We ran GFN1-xTB (tight binding) on C1 Ge5 Si2 [No. 35] and found that its min. optical phonon freq. at Γ (imag. as negative) is 54.65 cm-1.
When Sr2SeH2 [I4/mmm] (+4.5% shear strain between [110] and [001]) is calculated with DFT-r2SCAN, the min. optical phonon freq. at Γ (imag. as negative) is 86.97 cm-1, the ⟨ε∞⟩ is 4.556 and the orientationally averaged refractive index in the long-wavelength limit is 2.134.
We ran DFT-PBEsol on Au2 Pd3 V1 [No. 65] (remark: not the ground state) and found that its min. optical phonon freq. at Γ (imag. as negative) is 92.46 cm-1.
We ran DFT-PBEsol on Ta2Ag [I4/mmm] and found that its min. optical phonon freq. at Γ (imag. as negative) is 88.08 cm-1.
When MoRh2Zn [P4/mmm] is calculated with PET-OMat-S (machine-learned potential), the min. optical phonon freq. at Γ (imag. as negative) is 132.4 cm-1.
We ran DFT (LDA) on S2 Se4 Sn3 [No. 164] (under biaxial strain of +3% in the (0001) plane) (remark: doubtful: it relaxed to a cell whose proportions differ from the given one's by over 8%) and found that its min. optical phonon freq. at Γ (imag. as negative) is 23.87 cm-1.
We ran DFT-PBEsol on Au1 Cu1 Rb2 Se2 [No. 12] and found that its min. optical phonon freq. at Γ (imag. as negative) is 24.46 cm-1, its ⟨ε∞⟩ is 5.128 and its orientationally averaged refractive index in the long-wavelength limit is 2.265.
When Al2 As3 Ga1 [No. 156] is calculated with DFT-PBEsol, the min. optical phonon freq. at Γ (imag. as negative) is 57.74 cm-1, the κl,avg (300 K) is 35.28 W/m-K, the κL (⊥ c, 300 K) is 38.42 W/m-K, the κL along the c axis at 300 K is 29.02 W/m-K and the average lattice thermal conductivity of the isotopically pure crystal at 300 K is 35.58 W/m-K.
When CuInSn [P42/mmc] is calculated with DFT-PBEsol, the min. optical phonon freq. at Γ (imag. as negative) is 64.59 cm-1, the e-ph resistivity at 300 K (I ∥ ab) is 7.291 μΩ-cm, the c-axis electron-phonon resistivity at 300 K is 8.119 μΩ-cm, the electron-phonon coupling strength λ is 0.389 and the electron mean free path (EMFP) at 300 K is 13.74 nm.
We ran PET-OMat-S (machine-learned potential) on Cd5 Hg2 S6 Se1 [No. 44] (under uniaxial strain of +2% in the [100] direction) and found that its min. optical phonon freq. at Γ (imag. as negative) is 24.18 cm-1.
When Be2SnSiP4 [I-4] (+3% biaxial strain in the (001) plane, other dimensions held) is calculated with DFT-PBEsol, the min. optical phonon freq. at Γ (imag. as negative) is 132.4 cm-1.
We ran DFT-r2SCAN on Li7 O6 Ta1 [No. 146] (under biaxial strain of -2.4% in the (0001) plane) and found that its min. optical phonon freq. at Γ (imag. as negative) is 201.4 cm-1, its ⟨ε∞⟩ is 3.252, its orientationally averaged refractive index in the long-wavelength limit is 1.803 and its linear birefringence (e-ray index minus o-ray index) is 0.061.
We ran DFT-HSE06 on chalcopyrite CuGaTe2 (uniaxial ε_[110] = +3%, ε⊥ = 0) and found that its min. optical phonon freq. at Γ (imag. as negative) is 58.30 cm-1.
We ran PET-OMat-S (machine-learned potential) on Hf1 N3 Ti1 V1 [No. 156] (under biaxial strain of +0.8% in the (0001) plane) and found that its min. optical phonon freq. at Γ (imag. as negative) is 119.2 cm-1.
We ran DFT-r2SCAN on Ba1 O6 Rh1 Sb1 [No. 149] and found that its min. optical phonon freq. at Γ (imag. as negative) is 88.70 cm-1.
When Al3 La2 Pt1 [No. 166] (under 2 GPa) is calculated with DFT-r2SCAN, the min. optical phonon freq. at Γ (imag. as negative) is 86.90 cm-1.